formula, space group, system, functional, remark, result
copper, No. 225, "Ta_Cu + H_i defect complex, 108 atoms in the defect-free supercell", RPBE on rescaled r2SCAN geometries, not checked against measurements, "binding energy (most stable structure identified, positive for attraction and negative for repulsion) 0.099 eV"
"pristine monolayer hexagonal BN (h-BN), free-standing, with a single magnesium atom on it", -, -, RPBE on r2SCAN+rVV10 geometries, the same calculation in r2SCAN+rVV10 missed its lab check, "adsorption energy at the most stable site, relative to the isolated atom (positive = bound) -0.05 eV; ΔE_TS for atom permeation, referenced to the gas-phase atom 6.75 eV"
single Pt atom on suspended single-layer 1H-MoSe2 with one V_Se in the top face, -, -, RPBE on r2SCAN+rVV10 geometries, the same calculation in r2SCAN+rVV10 missed its lab check, "adsorption energy at the most stable site, relative to the isolated atom (positive = bound) 4.68 eV; ΔE_TS for atom permeation, referenced to the gas-phase atom -0.14 eV; energy relative to an adatom on the pristine sheet at its deepest site -2.65 eV; transition-state energy of through-layer migration, adatom on the pristine layer as reference 1.90 eV"
"one titanium atom on an unsupported, defect-free monolayer of 1T-PtSe2", -, -, r2SCAN+rVV10, this method missed its lab check, "adsorption energy at the most stable site, relative to the isolated atom (positive = bound) 5.60 eV; energy at the most stable site relative to bulk Ti -0.73 eV"
"one K atom on free-standing monolayer h-BN with a 21.8° tilt boundary of pentagons and heptagons, with N-N bonds", -, -, rev-vdW-DF2 on r2SCAN+rVV10 geometries, the same calculation in r2SCAN+rVV10 missed its lab check, "adsorption energy at the most stable site, relative to the isolated atom (positive = bound) 0.24 eV; ΔE_TS for atom permeation, referenced to the gas-phase atom 6.89 eV; energy relative to an adatom on the pristine sheet at its deepest site -0.02 eV; transition-state energy of through-layer migration, adatom on the pristine layer as reference 7.10 eV"
one Re atom on free-standing pristine monolayer 1T-HfS2, -, -, HSE06+rVV10 on r2SCAN+rVV10 geometries, the same calculation in r2SCAN+rVV10 missed its lab check; may not be converged; a second code binds it more weakly, "adsorption energy at the most stable site, relative to the isolated atom (positive = bound) 3.56 eV; ΔE_TS for atom permeation, referenced to the gas-phase atom -1.60 eV"
one Pd atom on a free-standing graphene monolayer with a divacancy and 4 substitutional N at its rim, -, -, r2SCAN+rVV10, this method missed its lab check, "adsorption energy at the most stable site, relative to the isolated atom (positive = bound) 6.36 eV; energy at the most stable site relative to bulk Pd -1.92 eV; energy relative to an adatom on the pristine sheet at its deepest site -4.84 eV"
one Sr atom on free-standing monolayer 1H-WS2 with one W vacancy, -, -, r2SCAN+rVV10, this method missed its lab check, "adsorption energy at the most stable site, relative to the isolated atom (positive = bound) 5.02 eV; ΔE_TS for atom permeation, referenced to the gas-phase atom -3.66 eV; energy at the most stable site relative to bulk Sr -3.04 eV; saddle-point energy for Sr permeation through the sheet, relative to bulk Sr -1.68 eV; energy relative to an adatom on the pristine sheet at its deepest site -3.76 eV; transition-state energy of through-layer migration, adatom on the pristine layer as reference -2.40 eV"
aluminum, No. 225, "O-S pair, with O interstitial and S substituting off-center for Al,, 108-site cell, pair separation 2.79 Å, no common host neighbours, O with 3 and S with 3 Al neighbours", PBEsol on rescaled r2SCAN geometries, "not checked against measurements; takes r2SCAN's k-mesh correction, which is too large for this functional; may include binding to the vacancy beside S", binding energy (positive for attraction) 0.058 eV
copper dialuminide, No. 140, "Ti_Al + F_i defect complex, θ phase structure, 96-site supercell, 3.93 Å apart, sharing 1 host neighbour, F beside 2 Al", DFT (r2SCAN), "not checked against measurements; the interaction reaches far, so further shells and periodic images may matter", binding energy (positive for attraction) 0.184 eV
"single Pt atom on free-standing monolayer 1H-MoS2 with a V_MoS3 vacancy complex (one Mo and three neighbouring S, cut from the upper face)", -, -, r2SCAN+rVV10, this method missed its lab check, "adsorption energy at the most stable site, relative to the isolated atom (positive = bound) 6.88 eV; ΔE_TS for atom permeation, referenced to the gas-phase atom -5.01 eV; energy at the most stable site relative to bulk Pt -0.77 eV; saddle-point energy for Pt permeation through the sheet, relative to bulk Pt 1.10 eV; energy relative to an adatom on the pristine sheet at its deepest site -3.76 eV; transition-state energy of through-layer migration, adatom on the pristine layer as reference -1.90 eV"
lone Pt atom on a substrate-free pristine InSe single layer, -, -, HSE06+rVV10 on r2SCAN+rVV10 geometries, the same calculation in r2SCAN+rVV10 missed its lab check, "adsorption energy at the most stable site, relative to the isolated atom (positive = bound) 5.38 eV; ΔE_TS for atom permeation, referenced to the gas-phase atom -3.39 eV"